Simulation summary

compound	space group	theory	remark	formation energy per atom [eV per atom]	observed
IrNiAg5	Cm	GGA-PBEsol	-	0.28	-
Y<sub>3</sub>PSbAs	C2/m, No. 12	r²SCAN	-	-1.67	-
ordered Mg<sub>0.25</sub>Cd<sub>0.75</sub>S<sub>0.25</sub>Te<sub>0.75</sub>	P3m1, No. 156	optB86b-vdW	doubtful: it includes the strain energy of another functional's geometry	-0.59	-
MgPbGeSnSe<sub>4</sub>	Imma, No. 74	r²SCAN	-	-0.60	-
ordered FeAsSb<sub>0.75</sub>P<sub>0.25</sub>	Cm, No. 8	MS0	-	-0.17	-
C14 Laves phase ScTc<sub>2</sub>	-	r²SCAN+SOC	doubtful: it includes the strain energy of another functional's geometry	-0.34	-
Pd<sub>3</sub>Ga	P6<sub>3</sub>/mmc, No. 194	optB86b-vdW	-	-0.44	-
Mo<sub>2</sub>S<sub>3</sub> (dimolybdenum trisulfide)	P2<sub>1</sub>/m, No. 11	GGA-PBEsol	-	-0.82	formation enthalpy -427 kJ/mol (298 K)
MoAl<sub>4</sub>	Cm, No. 8	mBEEF	doubtful: it includes the strain energy of another functional's geometry	-0.28	-
Au<sub>5</sub>Cu<sub>3</sub>Ni	Fmm2, No. 42	r²SCAN	doubtful: it includes the strain energy of another functional's geometry	0.01	-
Hg2Zn3Se3Te2	Cm	vdW-DF2	-	-0.37	-
CaAu<sub>3</sub>Sn<sub>3</sub>	P2<sub>1</sub>/m, No. 11	r²SCAN+SOC	doubtful: it includes the strain energy of another functional's geometry	-0.35	-
Pu4BiSb3	Pm-3m	PET-OMat-S (machine-learned potential)	-	-0.61	-
Ca<sub>3</sub>Ni<sub>4</sub>Si<sub>4</sub>N<sub>3</sub>	I4/mmm, No. 139	MACE-MPA-0 (machine-learned potential)	-	-0.85	-
Mg<sub>3</sub>WRh<sub>4</sub>	I4/mmm, No. 139	r²SCAN-L	doubtful: it includes the strain energy of another functional's geometry	-0.44	-
Ca<sub>4</sub>La<sub>3</sub>YIr<sub>4</sub>Zn<sub>4</sub>	C2, No. 5	r²SCAN+SOC	doubtful: it includes the strain energy of another functional's geometry	-0.52	-